First-principles data

At the MACE-MPA-0 (machine-learned potential) level, AgZn3InSe5 (P1) shows a GH of 18.41 GPa, an isotropic Young's modulus in the Voigt–Reuss–Hill (VRH) scheme of 49.16 GPa, a Hill-averaged Poisson ratio of 0.335, a polycrystalline longitudinal sound velocity of 3.763 km s⁻¹, a vt (polycrystal) of 1.874 km s⁻¹ and an elastic-constant Debye temperature TD of 211.9 K.